DFT results

Calculations on a single interstitial Al atom in a-HfSiO4 (charge state q = +3, arithmetic mean over cells) with RPA on r2SCAN's orbitals (remark: not checked against measurements; a learned potential made the glass; a lower path may be missing; from 1 of 3 cells) yield a ΔE_m relative to r2SCAN for migration 10 Å from the lowest site of 0.07 eV.